Computed values

r2SCAN predicts that the (110) facet of Ti3Co2Cu2Sb4 [P-4m2] (no spin) has a surface energy γ of 1.41 J/m2.
r2SCAN gives the (111) facet of rocksalt SnAs [Fm-3m] a surface energy γ of 0.30 J/m2.
r2SCAN predicts that the (201) facet of Ir2Pt6BeSi3 [P-4m2] has a surface energy γ of 2.10 J/m2.
r2SCAN gives the (001) facet of Pd4ZnAl3 [P4/mmm] a surface energy γ of 1.48 J/m2.
r2SCAN gives the (104) surface of Tc5Si3 [P4/mmm] a surface energy γ of 2.24 J/m2.
r2SCAN predicts that the (210) surface of WIrGa [F-43m] has a surface energy γ of 2.51 J/m2.
r2SCAN gives the (102) surface of Fe2CoNi [Pmmm] a surface energy γ of 2.14 J/m2.
r2SCAN predicts that the (110) surface of Ca2ScTaO6 [P-1] has a surface energy γ of 1.37 J/m2.
r2SCAN gives the (0001) facet of Rh3AlBi2 [P63/mcm] a surface energy γ of 0.71 J/m2.
r2SCAN gives the (01-12) surface of CuRhTe2 [P-3m1] a surface energy γ of 0.41 J/m2.
r2SCAN gives the (20-1) facet of NbAs2 [C2/m] a surface energy γ of 1.10 J/m2.
r2SCAN gives the (110) facet of FeNi3B2 [Fmm2] a surface energy γ of 2.44 J/m2.
r2SCAN gives the (011) facet of HfZrOsPdSb2 [Pmm2] (remark: may be polar) a surface energy γ of 1.69 J/m2.
r2SCAN predicts that the (21-31) surface of GdAu3O6 [R-3] (remark: may be polar) has a surface energy γ of 1.20 J/m2.
r2SCAN+rVV10 gives the (10-13) facet of ordered In0.5Ga0.5S [P63mc] (remark: may be polar) a surface energy γ of 0.74 J/m2.
r2SCAN predicts that the (10-14) facet of ScTi2Ru3 [P-3m1] has a surface energy γ of 2.72 J/m2.
r2SCAN+rVV10 gives the (10-17) facet of ordered Sb2Se2.5S0.5 [R3m] a surface energy γ of 0.34 J/m2.
r2SCAN predicts that the (11-20) facet of α-HgS [P3121] has a surface energy γ of 0.19 J/m2.
r2SCAN predicts that the (001) surface of ThInSnSb [P21/m] has a surface energy γ of 0.50 J/m2.
r2SCAN gives the (001) facet of ordered PtHg0.2Zn0.8 [P4/mmm] (another cut) a surface energy γ of 1.19 J/m2.
r2SCAN+rVV10 predicts that the (10-13) facet of Mg2ScS3 [P-3m1] has a surface energy γ of 0.85 J/m2.
r2SCAN gives the (123) facet of LiY2Mg2AlB12 [Pmc21] a surface energy γ of 1.96 J/m2.
r2SCAN+rVV10 predicts that the (001) facet of Sr6BiS2ClF10 [I4mm] has a surface energy γ of 0.22 J/m2.
r2SCAN gives the (021) surface of Ag2Cd2GaAsSe6 [Cm] (remark: perhaps lowered by a distortion) a surface energy γ of 0.30 J/m2.
r2SCAN+rVV10 gives the (10-1) facet of ordered NaIn0.5Ga0.5Sn2 [P21] (remark: may be polar) a surface energy γ of 0.73 J/m2.
r2SCAN+rVV10 gives the (111) facet of Cd6InSb4I3 [Fm-3m] a surface energy γ of 0.18 J/m2.
r2SCAN predicts that the (100) facet of Li2La2PdPt3O8 [Pmm2] has a surface energy γ of 1.16 J/m2.
r2SCAN+rVV10 gives the (11-20) facet of PbSiF6 [R-3m] a surface energy γ of 0.40 J/m2.
r2SCAN gives the (010) surface of TiSnO4 [Pc] a surface energy γ of 1.34 J/m2.
r2SCAN predicts that the (11-21) facet of KBa3Mn6Ga2As8 [P-3m1] has a surface energy γ of 0.65 J/m2.
r2SCAN+rVV10 gives the (11-1) facet of NaPrSnSe3 [C2] a surface energy γ of 0.54 J/m2.
r2SCAN+rVV10 gives the (10-1) facet of PbAs2Te4 [C2/m] a surface energy γ of 0.29 J/m2.